Calculated properties

With DFT-PBEsol, we obtain for the (100) surface of HfTi$_{4}$C$_{5}$ (hafnium titanium carbide) (I4/m, #87) (10.3 Å film) an average DOS within approximately ±0.2 eV of the Fermi level of 0.185 states/eV per atom.